a substrate-free Hf0.5Zr0.5O2 film 8 cation layers thick, cut parallel to the (110) plane of the monoclinic P21/c crystal (Hf and Zr planes interleaved one by one, +3% applied biaxial strain, both faces bare) was studied in LDA on r2SCAN+rVV10 geometries (remark: not checked against measurements), where its surface formation energy (mean of both faces, relative to the equally strained crystal) equals 1.54 J/m2, its ΔE vs. unstrained bulk m-phase (P21/c) equals 591.3 meV per cation, its energy of the equally strained parent crystal relative to the unstrained bulk monoclinic (P21/c) phase equals 103.0 meV per cation and its abs(E_vac(top face) − E_vac(bottom face)) equals 0.01 eV.
Within RPBE on rescaled PBEsol geometries, the (223) surface of CoSi2 (fluorite structure, unreconstructed, terrace ending in a whole Si-Co-Si layer, vicinal to (111), third lowest-energy edge termination in PBEsol at midway chemical potentials, whose least coordinated atom is Co with 4 neighbours, with 1 fewer Si atom per period than the crystal and its terraces would have) (remark: not checked against measurements) is found to have a surface formation energy (chemical potentials midway between the pure elements' limits) of 1.63 J/m2.
Within LDA on r2SCAN+rVV10 geometries, an unsupported 6-cation-layer (001) slab cleaved from ferroelectric o-ZrO2 (Pca21) (c-axis polarization, 27 Å² cell, 3 H2O added to each surface, 1 H⁺ relocated from the positively poled to the negatively poled surface) (remark: not checked against measurements) is found to have a surface formation energy (mean of both faces, relative to the crystal and free H2O at 0 K) of -1.10 J/m2, a total energy referenced to the bulk monoclinic (P21/c) crystal and isolated H2O molecules at T = 0 K of -266.2 meV per cation and a polymorph energy of the bulk from which the slab was cut, measured from the monoclinic (P21/c) bulk of 40.1 meV per cation.
Within one-shot HSE06 on r2SCAN+rVV10 orbitals and geometries, an unsupported 8-cation-layer (110) slab cleaved from ferroelectric o-HfO2 (Pca21) (polar axis ∥ c, double-sided HF adsorption at 1 per 36 Å² per face) (remark: not checked against measurements) is found to have a surface formation energy (mean of both faces, relative to the crystal and free HF at 0 K) of 0.46 J/m2, a total energy referenced to the bulk monoclinic (P21/c) crystal and isolated HF molecules at T = 0 K of 202.9 meV per cation, a polymorph energy of the bulk from which the slab was cut, measured from the monoclinic (P21/c) bulk of 71.9 meV per cation and a mean HF uptake energy per molecule, relative to the adsorbate-free film (negative if downhill) of -2.759 eV.
Within RPBE//rev-vdW-DF2, a (213) slab of molybdenum silicide (MoSi2) in I4/mmm (axes: 3.2 × 3.2 × 7.9 Å) (remark: not checked against measurements) is found to have a surface formation energy of 2.20 J/m2.
Within RPBE//rev-vdW-DF2, a (011) slab of nickel silicide (Ni2Si) in Pnma (outer planes as cut: Si2/Si2/Ni2/Ni2 at depths of 0.0/0.9/1.1/1.9 Å, axes: 5.0 × 3.7 × 7.0 Å) (remark: not checked against measurements) is found to have a surface formation energy (at mid-range chemical potentials) of 1.97 J/m2.
A (101) slab of rhodium silicide (RhSi) in Pnma (outer planes as cut: Si/Rh2/Rh2/Si at depths of 0.0/0.2/1.9/2.2 Å, axes: 5.6 × 3.1 × 6.4 Å) was studied in rev-vdW-DF2 (remark: not checked against measurements), where its surface formation energy (at mid-range chemical potentials) equals 2.83 J/m2, its surface formation energy (Si-poor limit) equals 2.52 J/m2 and its surface formation energy (Si-rich limit) equals 3.13 J/m2.
Within rev-vdW-DF2, the (210) surface of IrAl in Pm-3m (outer planes as cut: Ir/Al/Ir/Al at depths of 0.0/0.7/1.3/2.0 Å) (remark: not checked against measurements) is found to have a surface formation energy (at mid-range chemical potentials) of 2.82 J/m2, a surface formation energy (Al-poor limit) of 2.52 J/m2 and a surface formation energy (Al-rich limit) of 3.11 J/m2.
a free-standing (0001)-cut membrane of corundum-structured Al2O3 (R-3c) comprising 8 cationic layers (hkl in the 4.8 × 4.8 × 13.0 Å cell setting, 2 HF/20 Å² adsorbed on each face) was studied in LDA on r2SCAN+rVV10 geometries (remark: not checked against measurements), where its surface formation energy (mean of both faces, relative to the crystal and free HF at 0 K) equals -1.03 J/m2, its relative energy (bulk R-3c corundum plus free HF at 0 K taken as zero) equals -157.8 meV per cation and its mean HF uptake energy per molecule, relative to the adsorbate-free film (negative if downhill) equals -1.866 eV.
Within r2SCAN+rVV10, an unsupported (-201) thin film of β-phase (C2/m) Ga2O3 with a thickness of 6 cation layers (indices based on a 12.2 × 3.0 × 5.8 Å unit cell, -2% in-plane biaxial strain, no adsorbates) (remark: not checked against measurements) is found to have a surface formation energy (mean of both faces, relative to the equally strained crystal) of 1.45 J/m2, an energy relative to the bulk β (C2/m) phase without strain of 345.7 meV per cation, an energy of the equally strained crystal that it was cut from relative to the bulk β (C2/m) phase without strain of 21.3 meV per cation and an abs(E_vac(top face) − E_vac(bottom face)) of 0.00 eV.
Within DFT (PBEsol), the (20-21) surface of Ru in P63/mmc (unreconstructed, terrace ending in a close pair of planes, vicinal to (10-10), second lowest-energy edge termination in PBEsol, whose least coordinated atom is Ru with 6 neighbours) (remark: not checked against measurements) is found to have a surface formation energy of 3.81 J/m2.
Mo(411) surface in Im-3m (vicinal to (211), no surface reconstruction) was studied in DFT (PBEsol) (remark: not checked against measurements), where its surface formation energy equals 3.48 J/m2. In the lab, Mo (bcc, Im-3m) shows a mean surface energy of 2.2 J/m².
intermetallic PtAl2(211) surface in Fm-3m was studied in r2SCAN+rVV10//rev-vdW-DF2 (remark: not checked against measurements; the surface reconstructs far from this termination), where its surface formation energy equals 1.66 J/m2.
A (10-12) slab of tantalum silicide (TaSi2) in P6422 (outer planes as cut: Si2/Si/TaSi/Ta at depths of 0.0/0.5/0.9/1.3 Å) was studied in RPBE//rev-vdW-DF2 (remark: not checked against measurements), where its surface formation energy (at mid-range chemical potentials) equals 1.70 J/m2.
The (211) surface of CuAl2 in I4/mcm (outer planes as cut: Al/Al/Al/Cu at depths of 0.0/0.1/0.4/0.7 Å, axes: 6.0 × 6.0 × 4.9 Å) was studied in rev-vdW-DF2 (remark: not checked against measurements), where its surface formation energy (at mid-range chemical potentials) equals 1.36 J/m2, its surface formation energy (Al-poor limit) equals 1.37 J/m2 and its surface formation energy (Al-rich limit) equals 1.35 J/m2.
a free-standing (0001) film of 10 cation layers cut from wurtzite (P63mc) GaN (2×2 cell, with 3 × (OH⁻ added on the positive face and H⁺ added on the negative face) per 35 Å² cell) was studied in r2SCAN+rVV10 (remark: not checked against measurements), where its surface formation energy (mean of both faces, relative to the crystal and free H2O at 0 K) equals 0.33 J/m2, its total energy referenced to the bulk P63mc wurtzite crystal and isolated H2O molecules (T = 0 K) equals 36.5 meV per cation and its ΔE per surface charge pair added by H2O uptake, vs. the bare slab (negative if favorable) equals -4.727 eV.
a free-standing (001) film of 6 cation layers cut from brookite (Pbca) TiO2 (indexed on a 9.2 × 5.4 × 5.1 Å cell, in-plane lattice relaxed, with areas as cut, bare) was studied in r2SCAN on r2SCAN+rVV10 geometries (remark: not checked against measurements), where its surface formation energy (mean of both faces) equals 1.13 J/m2 and its abs(E_vac(top face) − E_vac(bottom face)) equals 0.00 eV.
a free-standing (01-11) film of 6 cation layers cut from hexagonal (P-3m1) La2O3 (Miller indices referred to a 3.9 × 3.9 × 6.1 Å cell, 2×1 surface cell, 5 HF adsorbed per 55 Å² cell on each surface) was studied in r2SCAN+rVV10 (remark: not checked against measurements), where its surface formation energy (mean of both faces, relative to the crystal and free HF at 0 K) equals -2.05 J/m2, its energy relative to the bulk hexagonal (P-3m1) phase and free HF at 0 K equals -583.1 meV per cation and its mean HF uptake energy per molecule, relative to the adsorbate-free film (negative if downhill) equals -2.036 eV.
Within one-shot HSE06 on r2SCAN+rVV10 orbitals and geometries, a freestanding (110)-oriented film of rocksalt MgO (Fm-3m, 10 cation layers thick) (2×2 cell, with 1 × (3 O replaced by 2 N) on each face per 50 Å² cell) (remark: not checked against measurements) is found to have a surface formation energy (mean of both faces, relative to the crystal and free NH3 and H2O at 0 K) of 4.82 J/m2, an energy relative to the bulk rock salt (Fm-3m) phase and free NH3 and H2O at 0 K of 745.1 meV per cation, a reaction energy per 3 O replaced by 2 N in the bare film, consuming NH3 and releasing H2O (negative if favorable) of 7.443 eV and an ionization energy shift with respect to the bare film (referenced to the bulk band edge, average of both faces) of -0.13 eV.
an unsupported (11-20) nanosheet of 7 cation layers taken from the wurtzite polymorph of AlN (P6_3mc) (clean slab) was studied in r2SCAN on r2SCAN+rVV10 geometries (remark: not checked against measurements), where its surface formation energy (mean of both faces) equals 2.54 J/m2, its energy above the bulk wurtzite phase (P63mc) equals 605.5 meV per cation and its abs(E_vac(top face) − E_vac(bottom face)) equals 0.00 eV.
Within one-shot HSE06 on r2SCAN+rVV10 orbitals and geometries, a free-standing (100) film of 7 cation layers cut from cubic (fluorite, Fm-3m) CeO2 (bare) (remark: not checked against measurements) is found to have a surface formation energy (mean of both faces) of 1.52 J/m2 and an energy relative to the bulk cubic (fluorite, Fm-3m) phase of 398.2 meV per cation.